Simulation summary

According to r2SCAN ΔSCF on r2SCAN+rVV10 geometries, a C atom (in C4H10Ga; bonded to 2 H, C and Ga; one of 2 alike) of reacted GaEt3 (split into C4H10Ga (on O) and C2H5 (on Si)) on SiO2 (amorphous, dried, strained and exposed Si, free OH: 1.4/nm²) (coverage 0.69 per nm²) (remark: its lab check passed, but had no case like this; one small patch, and a learned potential made the glass; the surface is metastable, as it has a lower form; other products may be lower) has a C 1s core-level binding energy (CLBE, from the surface's pre-adsorption vacuum level, aligned to one measured peak) of 289.55 eV.

According to transition-state theory on HSE06-D3(BJ)//r2SCAN+rVV10, methoxo(methyl)bis(methylcyclopentadienyl)hafnium adsorbed on a full inhibitor layer of acetylacetone (enol) (bound by Hacac + OH* → C5H7O2* + H2O; 3.3 per nm²) on amorphous HfO2 surface with an OH density of 6.7 nm⁻² (1.19 nm² cell) (remark: not checked against measurements; one patch of a glass that a learned potential made; with estimated vibrations) has a molecular desorption activation energy from the local Arrhenius slope at 250 °C of 0.70 eV, a log10 of the rate coefficient for molecular desorption in s⁻¹ at 150 °C of 10.4, a log10 of the rate coefficient for molecular desorption in s⁻¹ at 250 °C of 12.0 and a log10 of the rate coefficient for molecular desorption in s⁻¹ at 350 °C of 13.1.

At the CCSD(T)//ωB97X-D3(BJ) level, the gas-phase dissociation SnMe2Cl2 → SnMe2Cl + Cl (remark: not checked against measurements) shows a BDE(0 K) of 4.07 eV.

According to r2SCAN+rVV10, bare TiC(100) has a d-band center of surface-layer Ti relative to the Fermi level of 1.91 eV.

At the r2SCAN + one-dimensional multiphonon theory with HSE06 coupling level, a complex of antisite gallium on the zinc sublattice and an oxygen vacancy defect in IGZO (InGaZnO4) [P2/m] (with its cations ordered, on the O site with 3 In + 1 Zn neighbours at a mean 2.12 Å, net spin 0 μB at charge +3 and 1 μB at charge +2) (remark: one charge is never the lowest (negative U); the pair isn't bound at some charges; from an extrapolated curve; near or past the s-wave limit, so it only shows fast capture; such values missed their lab check badly, and real capture can be far faster) shows an electron capture cross-section σ_n at 300 K via direct multiphonon emission, defect charge q = +3 before capture of 5.2e-12 cm².

At the HSE06 level, a regular In-O bond near the interface of amorphous SiO2 on amorphous InGaZnO4 (1.8 Å into the amorphous InGaZnO4 from interface 1, total charge 0, reaction: In-O + H2 → In-H + H-O) (remark: one path at one site in one model; not checked against measurements) shows an initial-state energy relative to the isolated neutral site and gas-phase H2 of 0.88 eV, a saddle-point energy relative to the neutral site and H2 at infinite separation of 1.14 eV and a formation energy of the final state from the neutral site and gas-phase H2 of 1.00 eV.

At the LDA level, wurtzite-type AlN with magnesium substituted on 16.7% and titanium on 16.7% of the cation sites (stress-free, one quasi-random Al32Mg8Ti8N48 cell, single domain) (remark: not checked against measurements) shows an e33 of 2.11 C/m2, an e31 of -0.66 C/m2, an e15 of -0.27 C/m2 and an effective piezoelectric stress coefficient e31,f of a clamped film of -1.77 C/m2.

According to r2SCAN, an O atom (neighbours Ga at 1.84 Å (which has 4 O), Zn at 1.90 Å (3 O), Zn at 2.13 Å (4 O), In at 2.37 Å (6 O); 3.01 Å from the defect) at an O vacancy (charge +2; the missing O was bonded to 1 In, 1 Ga and 1 Zn; nearest metals Zn at 2.4 Å, In at 2.9 Å, Ga at 3.2 Å, Ga at 3.3 Å and Ga at 3.4 Å) in amorphous oxide with a metal composition of In:Ga:Zn = 1:3:2 (remark: such values missed their lab check; a learned potential made the glass) has a ¹⁷O NMR quadrupolar coupling parameter C_Q of -3.88 MHz and a η_Q of 0.69.